formula  space group  case  theory  remark  frequency of the lowest Γ-point optical mode (negative values denote imaginary frequencies) [cm-1]
magnesium dicarbide (MgC2)  C2/c, monoclinic  -  r2SCAN meta-GGA  -  94.02
NiAs2  Fm-3m  +1.5% uniaxial strain along [110], other dimensions held  MACE-MPA-0 (machine-learned potential)  -  122.9
1T-hafnium(IV) selenide  P-3m1, trigonal  -  DFT-LDA  -  100.3
Ga4TeSeS2  P3m1, trigonal  -  PET-OMAD-S+D3(BJ) (machine-learned potential)  -  16.66
Hf3S5Te  -  sheet  PET-OMat-S+D3(BJ) (machine-learned potential)  -  46.21
MoSeTe  -  2D form, isotropic in-plane strain of +1.2%  DFT (PBE)  -  132.5
wurtzite cadmium monosulfide  P63mc, hexagonal  -  DFT (PBE)  -  43.20
Co2Ni2SnGe  P3m1, trigonal  -  SevenNet-l3i5 (machine-learned potential)  -  72.21
L12 yttrium trialuminide  -  -  DFT (PBEsol)  -  182.3
Pb2BiTaS6  C2/m, monoclinic  -  SevenNet-l3i5 (machine-learned potential)  -  -49.18
HfSe  P-6m2, hexagonal  constrained to the HfS lattice  SevenNet-0 (machine-learned potential)  -  180.7
Li2Ce  Fd-3m, cubic  -  SevenNet-l3i5 (machine-learned potential)  -  42.56
Ni3Cu3Al2  R-3m, rhombohedral  -  PET-OMat-S (machine-learned potential)  -  98.24
InGa2Sb3  Imm2  -  DFT (PBE)  -  44.65
tetragonal YC2  I4/mmm  -  r2SCAN meta-GGA  -  328.1
Sn3Si5  Pmm2, orthorhombic  -  GFN1-xTB (tight binding)  -  20.31
beta-tin elemental silicon  I41/amd, tetragonal  ε_biax = +2% in the (001) plane  DFT (PBEsol)  -  114.0
PdCuAl2  P-3m1  on the lattice of AuCuAl2  EAM (force field)  -  104.3
Y3In2N5  R-3m  -  MACE-MPA-0 (machine-learned potential)  -  61.55
Cu2ZnGeTe4  I-42m, tetragonal  [001] axis strained uniaxially by +1.5%  PET-OMat-S (machine-learned potential)  -  51.34
In4PAs3  I-42m  -  PET-OMAD-S (machine-learned potential)  -  52.73
rock-salt lithium chloride  -  ε_biax = +2% in the (001) plane, all other strains zero  r2SCAN+D3(BJ)  doubtful  145.6
zinc silicon nitride (ZnSiN2)  R3m, rhombohedral  ε_biax = +1.6% in the (0001) plane  DFT (PBEsol)  -  158.0
SnGeSeTe  P4/mmm, tetragonal  -  DFT (PBEsol)  -  -111.2
RbNi4In6  P-6m2  -  SevenNet-l3i5 (machine-learned potential)  -  45.28
Pt2In3Ga  P-4m2, tetragonal  -  MACE-MPA-0 (machine-learned potential)  -  63.38
NiCuAl  P3m1, trigonal  -  DFT (PBEsol)  -  110.6
Mg3SeTe2  Imm2, orthorhombic  ε_biax = +1.5% in the (010) plane  r2SCAN meta-GGA  -  56.66
Sc2InGaO6  P-3m1, trigonal  -  DFT (PBEsol)  -  68.92
CoPtAl2  P4/mmm, tetragonal  -  DFT (PBEsol)  -  126.9
WMo  Cmme, orthorhombic  ε_biax = -2% in the (010) plane  MACE-MPA-0 (machine-learned potential)  -  116.0
LuAuSn  F-43m  at 3 GPa  DFT (PBEsol)  -  145.2